First-principles data

crystal; symmetry; case; functional; result; experiment
dicobalt arsenide (Co2As); No. 62; double counting: fixed, kelvin: 600; PBEsol+DMFT at 600 K with a fixed double counting, paramagnetic; "calculated paramagnetic-phase band gap from dynamical mean-field theory 0.0 eV; effective mass enhancement from dynamical mean-field theory 1.70; DMFT-calculated electronic heat capacity coefficient per f.u. 17.6 mJ/(mol K²); maximum persistent local moment μ_loc (one Cartesian component, paramagnetic DMFT) 0.50 μ_B; largest DMFT instantaneous on-site magnetic moment (z component) 1.49 μ_B"; -
Ba1 Hf2 O5; No. 12; -; DFT (r2SCAN); volume 14.3 Å^3/atom; -
Ba1 Sb1 Te3; No. 14; -; DFT (r2SCAN); "G 13 GPa; Young's modulus 34 GPa"; -
Al1 Ba1 Na1 O6 Te1; No. 216; -; DFT (r2SCAN); "ρ_calc 5.84 g/cm³; energy relative to the most stable decomposition products 117 meV/atom; cohesive energy 4.81 eV per atom"; -
Cs9MgI11; P63; -; hybrid DFT (HSE06); calculated band gap Eg 2.73 eV; -
calcium diiodide (CaI2); No. 60; -; derived from diffusion Monte Carlo on cohesion (with LDA's fixed nodes) and from the RPA on formation and cohesion (on r2SCAN's orbitals); cohesive-energy deficit in the random-phase approximation (RPA) 0.26 eV per atom; -
(0 1 0) O6 Pd2 Ti1 surface; No. 65; -; DFT (r2SCAN); specific surface energy 1.06 J m⁻²; -
magnesium heptaboride (MgB7); No. 38; -; DFT (r2SCAN); "ρ_calc 2.52 g/cm³; energy relative to the most stable decomposition products 124 meV/atom; cohesive energy 5.67 eV per atom"; MgB7 (MgAlB14 type, Imma): density = 2.59 g/cm³ (powder)
yttrium hexaboride (YB6); No. 221; -; DFT (r2SCAN); ΔEf -0.46 eV per atom; -
Ba1 Cu3 P1 Se5; No. 2; -; DFT (r2SCAN); volume 24.2 Å^3/atom; -
P4 Y3 Zr1; No. 166; -; DFT (r2SCAN); volume 21.6 Å^3/atom; -
Al1 Be4 Mn1; No. 216; -; DFT (r2SCAN); magnetic moment 0.00 μB/atom; -
As2 Ba3 Fe2 O5 Sc2; No. 139; -; DFT (r2SCAN); volume 17.6 Å^3/atom; -
Co2 N3 Nb1 Sr1; No. 129; -; DFT (r2SCAN); volume 13.5 Å^3/atom; -
Br6 Co1 Mn2; No. 58; -; r2SCAN+rVV10; "maximum on-site magnetic moment 4.44 μ_B; volume magnetization μ0M 0.00 T; E(lowest non-FM order) − E(FM) -49 meV per magnetic atom"; -
O4 Si1 V2; No. 227; -; r2SCAN+U; bulk modulus B0 204 GPa; -
Cr1 F6 O3 Ru1 Tc1; No. 158; -; r2SCAN+U; bulk modulus B0 50 GPa; -
Ga1 Sb1 Se1; No. 6; -; DFT (r2SCAN); "ρ_calc 5.14 g/cm³; energy relative to the most stable decomposition products 38 meV/atom; cohesive energy 3.06 eV per atom"; -
cobalt sesquioxide (Co2O3); No. 60; -; DFT (r2SCAN); "ρ_calc 6.76 g/cm³; energy relative to the most stable decomposition products 43 meV/atom; cohesive energy 4.88 eV per atom"; Co2O3 (phase not stated): density = 5.18 g/cm³ (given as specific gravity)
Ge1 Pd1 V1; No. 119; double counting: fixed, bands: r2scan, kelvin: 600; r2SCAN+DMFT at 600 K with a fixed double counting; magnetic-ion contribution to the states at the poorer edge of the DMFT gap (0 if there is no gap or a wide band sets it) 0.00 %; -
Mg1 O6 S1 Sr2; No. 51; -; DFT (r2SCAN); magnetic moment 0.00 μB/atom; -
O5 Ti2 Y1; No. 9; -; hybrid DFT (HSE06); HSE06 mean altermagnetic band splitting 0.030 eV; -
gallia (Ga2O3); No. 12; -; DFT (r2SCAN); magnetic moment 0.00 μB/atom; -
Au1 Re4 Ta6; No. 139; -; DFT (r2SCAN); bulk modulus B0 263 GPa; -